{"formula": "Yb2ScTaO6", "sg": "P21/c", "xc": "PBE", "net moment [μB/atom]": 0.0}
{"formula": "Lu2Os3Al", "sg": "P63/mmc", "xc": "r2SCAN", "net moment [μB/atom]": 0.2}